Simulation summary

Formula	Case	Theory	Remark	Projected weight of the lowest-energy conduction band state on layer 1 from the bottom [%]	Projected weight of the lowest-energy conduction band state on layer 2 from the bottom [%]	Projected weight of the lowest-energy conduction band state on layer 3 from the bottom [%]	Projected weight of the lowest-energy conduction band state on layer 4 from the bottom [%]
a 4-layer stack of GaSe in AbbA BccB AbbA BaaB stacking	sites lettered from the bottom, anions in capitals	r2SCAN+rVV10	not checked against measurements	19	31	31	19